According to optB86b-vdW on r2SCAN geometries, Cu migration by the vacancy mechanism in RuSi (space group Pm-3m) (on Si's site, paired with a vacancy of Si) (remark: the same calculation in r2SCAN missed its lab check; may not be converged with the cell's size) has a diffusion activation energy at constant vacancy concentration of 2.25 eV. At the DFT (r2SCAN) level, tin diffusing by the vacancy mechanism in tantalum aluminum carbide (Ta₂AlC) (space group P6₃/mmc) (on Al's site, paired with a vacancy of Al) (remark: this method missed its lab check) shows a diffusion activation energy at constant vacancy concentration of 0.33 eV.